First-principles data

r2SCAN+rVV10 gives the band of the C-O stretch of CO bonded to Mo (the lower in wavenumber of 2 such; 4 modes per cell) at the reacting site after the step Mo(CO)6 → Mo(CO)5* + CO* on pristine Al(111) (slab model with a cell area of 1.1 nm²) (remark: such values missed their lab check in r2SCAN+rVV10; the product may have lower forms) a ν̃_harm of the band's lowest-wavenumber component of 1985 cm-1 and a harmonic frequency ω of the band's highest-frequency mode of 2035 cm-1.
LAK on r2SCAN geometries predicts that an O atom (bonded to 1 In and 2 Ga; 3.53 Å from the defect) at interstitial H (charge -1; as H on metal; nearest metals Ga at 1.7 Å, Ga at 1.9 Å, In at 3.3 Å, Ga at 3.4 Å and Ga at 3.4 Å) in amorphous In-Ga oxide (In:Ga = 1:2) (remark: such values missed their lab check; a learned potential made the glass; usually not the lowest form at this charge) has a ¹⁷O quadrupolar coupling constant C_Q of 4.57 MHz.
r2SCAN gives an In atom (bonded to 5 O; 3.97 Å from the defect) at an O vacancy holding two H (charge 0; as two H on metals; the missing O was bonded to 1 In, 1 Ga and 2 Zn; nearest metals Ga at 1.6 Å, Zn at 1.9 Å, In at 2.5 Å, Zn at 2.7 Å and Zn at 3.4 Å) in amorphous In-Ga-Zn oxide (In:Ga:Zn = 4:2:3) (remark: not checked against measurements; a learned potential made the glass; with the core hole its sign may differ) an initial-state indium 1s core-electron binding energy minus its mean value in the film without defects of 0.30 eV and an In 1s binding energy shift in the initial-state approximation, relative to the same atom without the defect of 0.17 eV.
rev-vdW-DF2 gives Al(N(CH3)2)3 adsorbed on Al-terminated RuAl(100) precovered with 14.9 Al per nm² (periodic surface cell of 1.61 square nanometres) (remark: the surface itself rearranges; the layer is metastable) a net Bader charge of the adsorbate of -0.40 e, an adsorbate-induced work function change of -0.62 eV and a maximum harmonic vibrational wavenumber of the adsorbate of 3041 cm-1.
r2SCAN+rVV10 on r2SCAN geometries predicts that one impact of a neutral 25 eV Ar atom on AlN(0001), with NH2 on three in four of the top Al atoms and NH3 on the rest (incident along the normal, aimed at a point 0.1 Å from the highest Al atom, on a line that passes 0.75 Å from H 0.6 Å above the top and 0.90 Å from H 0.5 Å above the top, slab at 0 K, at the moment of the greatest force on the projectile) (remark: not checked against measurements; one trajectory, not a mean) has a potential energy U, with U = 0 for the slab at rest and the projectile infinitely far away of 8.32 eV.
HSE06 gives a single Au adatom on 2% biaxially tensile-strained freestanding monolayer 2H-WS2 (remark: not checked against measurements) an E_f(q = 0), μ_Au = μ(fcc Au) of 2.53 eV.
r2SCAN gives dinickel silicide (Ni2Si) (space group Pnma) (Co2Si structure with b < a < c, under uniaxial tensile stress in the [100] direction) (remark: this method missed its lab check) a tensile σ_ideal (first true-stress peak) of 4.74 GPa and an ideal strength to Young's modulus ratio of 0.032.
r2SCAN on HSE06 geometries predicts that a nearest-neighbor Si_Al–Zr_Al pair in α-aluminum(III) oxide (charge -1, spin 1/2, about C1 symmetry, nucleus: O with 2 Al at 1.73 to 1.74 Å and 1 Zr at 2.10 Å, 2.1 Å from the atom with the most spin) (remark: this charge is never the stable one; in a test radical the isotropic part was over 25% off the all-electron value) has an isotropic ¹⁷O hyperfine constant A_iso of -7.25 MHz and a uniaxial hyperfine constant b of the oxygen-17 nucleus (A∥ = a + 2b) of -5.53 MHz.
LAK on r2SCAN geometries gives an O atom (bonded to 3 Ga; 2.67 Å from the defect) at an O vacancy holding one H (charge +1; as H on metal; the missing O was bonded to 3 Ga; nearest metals Ga at 1.5 Å, Ga at 1.9 Å, Ga at 3.4 Å, Ga at 3.6 Å and Ga at 3.6 Å) in amorphous indium gallium oxide with an atomic In:Ga ratio of 1:5 (remark: such values missed their lab check; a learned potential made the glass; includes a lasting rearrangement of the glass) a ¹⁷O quadrupolar coupling constant C_Q of 4.81 MHz.
ωB97M-V/SMD//B3LYP-D4 gives the intermediate in the aqueous cleavage of the Si-O bond of Si(CH3)3-OH (a cluster model of a low-k organosilicate) by OH⁻ (3 further explicit waters, etchant at 1 mol/L, associative path; at this point: adduct) a Si-O Wiberg bond order (bond to the leaving group) of 0.40, an IAO-derived charge of the silicon center of 1.52 e and a leaving O atom charge (IAO) of -0.86 e.
r2SCAN gives a nearest-neighbor Sr_Hf–Ti_Hf pair in monoclinic hafnium(IV) oxide (space group P21/c) (charge -2, atom: Ti with 6 O at 1.77 to 2.19 Å, part of the defect) a ground-state partial charge on titanium from Bader analysis of 2.30 e.
r2SCAN+rVV10 predicts that a surface N atom (bonded to H and Si, and to Si of the adsorbate; accepting an H bond from N, donating an H bond to N; level with the adsorbate-free surface's top heavy atom) beside the adsorbed product of the step N-SiH2(NHtBu)* + NH2 → N-SiH(NH2)(NHtBu)* + H (earlier: SiH2(NHtBu)2 binds at N-H and loses NHtBu as tBuNH2) on β-Si3N4(0001) with 6.0 NH2 and 6.0 NH per nm² (coverage 0.67 per nm²) (remark: the product may have lower forms) has a bonded N–H distance of 1.02 Å, a bonded N–Si distance of 1.73 Å, an interatomic distance of the N-Si bond (substrate to adsorbate) of 1.71 Å, a d(H···A) of the H-bond accepted from N of 2.36 Å and a H···N distance as donor D in D–H···N of 1.97 Å.